{"compound": "Sc4TiIr5", "space_group": "P4/mmm, #123", "method": "PBEsol+DMFT", "max. long-lived d moment (PM state) [μ_B]": 0.126, "largest instantaneous d-shell magnetic moment [μ_B]": 1.541, "quasiparticle mass enhancement factor m*/m_b": 1.037}
{"compound": "Hf3NbCN2", "space_group": "Imm2", "system": "neutral C vacancy, 35-atom cell", "method": "r2SCAN-L", "DOS near E_F (about ±0.4 eV) [states/eV per atom]": 0.452}